Calculated properties

## hexagonal Zn2Pt3Ac (P6/mmm)
r²SCAN results
ħω_p: 4.80 eV
root mean square (RMS) electron velocity on the Fermi surface: 7.02 ×10⁵ m/s
interconnect figure of merit ρλ: 16.1 ×10⁻¹⁶ Ω m²
lowest Drude plasma frequency: 3.63 eV
plasma frequency along the direction where it is highest: 6.54 eV
product of bulk resistivity and mean free path (ρ0λ) along the optimal axis: 9.88 ×10⁻¹⁶ Ω m²